β-Si$_3$N$_4$, antisite Si on the N sublattice, N site in a shell of 3 Si, mean radius 1.73 Å, charge states +2 and +1 with net moments of 1 μB and 0 μB respectively by DFT-HSE06 (remark: such values missed their lab check) → emission bandwidth at 0 K for electron capture by a center of charge +2 0.64 eV
Si-terminated fluorite CoSi2(111) / 7 atomic planes of N-terminated rock-salt TaN(111) / Si-terminated fluorite CoSi2(111) junction, written from the bottom layer up, lattice-matched with 9:13:9 surface cells, strains up to 0.4%, close-packed rows misoriented by 14° at the lower interface and 14° at the upper, upper lead in the same crystal orientation as the lower by r²SCAN + Landauer transport (remark: this method missed its lab check on sharp joins of pure metals; an idealized interface; may not be converged) → area-specific resistance 8.68 fΩ m², average probability of electron reflection 87.8 %, area-normalised Landauer conductance, G/A 0.1011 ×10¹⁵ S/m²
the gas-phase reaction BH2Me → BH2 + Me by PBE0-D3(BJ) → initial-state B-C bond length for the ligand that is lost 1.548 Å, sum of Wiberg-Mayer bond orders to the leaving ligand 1.09, relaxed force constant of the bond that breaks 391 N/m, q$_{Bader}$(leaving ligand) in the reactant -0.66 e, bond snapping energy (electronic, unrelaxed fragments) 502 kJ mol⁻¹
amorphous In-Ga oxide (In:Ga = 1:1), O atom (bonded to 3 In and 1 Ga; 2.98 Å from the defect) at interstitial H (charge -1; as H on metal; nearest metals Ga at 1.7 Å, In at 2.0 Å, Ga at 3.3 Å, In at 3.3 Å and In at 3.4 Å) by DFT-r2SCAN (remark: not checked against measurements; a learned potential made the glass; usually not the lowest form at this charge; without the cell's charged background, about 0.2 eV higher per unit of positive charge; with the core hole its sign may differ) → initial-state O 1s core-level binding energy shift relative to the O average in the defect-free film 0.45 eV, O 1s binding energy shift in the initial-state approximation, relative to the same atom without the defect -0.20 eV
gaseous Pt(PF3)4, name: tetrakis(trifluorophosphine)platinum by ωB97M-V without VV10//ωB97X-D3(BJ) → dipole moment 0.01 D
Ge (Fd-3m), Sb on Ge's site at the extrinsic stacking fault on (111), charge +1 by r²SCAN (VASP) → Bader charge of Sb at the site nearest the fault plane 0.0 e, d$_{min}$(Sb–Ge) at the site closest to the fault plane 2.627 Å, off-center displacement of Sb at the site closest to the fault plane 0.00 Å, Bader charge on Sb in the bulk-like region far from the fault 0.0 e, shortest Sb–Ge bond length far from the fault 2.634 Å, distance of the Sb atom from its ideal site in the bulk-like region far from the fault 0.00 Å
V_O + F near the interface of a-HfO$_2$ on a-InGa$_3$Zn$_2$O$_8$, 0.7 angstroms inside the InGa$_3$Zn$_2$O$_8$ (amorphous) from interface 1 by DFT-r2SCAN (remark: one site in one model; a nearby site is lower; a lower state of another sort isn't counted; a lower structure may be missing; not checked against measurements) → ΔE$_{pass}$ relative to F$_2$ molecules, E$_F$ at mid-gap of a-InGa$_3$Zn$_2$O$_8$ (negative = exothermic) -2.84 eV, ΔE$_{pass}$ for HF → passivated defect + 1/2 H$_2$, E$_F$ at midgap of a-InGa$_3$Zn$_2$O$_8$ (negative = exothermic) -0.02 eV
Al(111) (clean), band of the Al-Cl stretch of Cl bonded to Al (one mode per cell) at the reacting site after the step HfCl4 → HfCl3* + Cl*, cell area 1.1 nm² by DFT-PBEsol (remark: such values missed their lab check in r2SCAN+rVV10; the product may have lower forms) → harmonic wavenumber 424 cm⁻¹